Computed values

H_i in a-SnO2, 156-atom model no. 1 by HSE06 hybrid DFT (remark: a learned potential made the glass; the activation energy is too high, to judge by measurements on In-Ga-Zn oxides) => long-range diffusion barrier relative to the most stable site, q = +1 1.36 eV
an O vacancy in amorphous In-Zn oxide (In:Zn = 1:3), 153-atom sample no. 1 by HSE06 (relaxed in HSE06) (remark: a learned potential made the glass; not checked against measurements; corrected for the glass's own relaxation) => long-range diffusion barrier relative to the most stable site, q = +2 1.50 eV